* clean Ru(0001) surface, surface Ru atom (bonded to H and 9 Ru, and to C of the adsorbate; 0.1 Å above the adsorbate-free surface's top heavy atom; one of 2 alike) beside the adsorbed product of the step Ru(EtCp)2 → C14H17Ru* + H* (Ru(EtCp)2 dissociates at a C-H bond of an ethyl's CH3), surface coverage 0.99 nm⁻²: r²SCAN on r²SCAN+rVV10 geometries (remark: the product may have lower forms) atoms-in-molecules (AIM) charge on Ru in the ground state 0.17 e, Bader charge on core-ionised Ru, counting the hole's positive charge -0.15 e